an adlayer of acac on Al/Cu-terminated θ-CuAl2(101), 1.88 nm² cell, acac: acetylacetonate
functional: rev-vdW-DF2
remark: not checked against measurements; the surface itself rearranges; at best metastable in rev-vdW-DF2
integral formation energy per adsorbate at 3.7 nm⁻² coverage, vs. CH4(g), H2O(g) and H2(g): 3.87 eV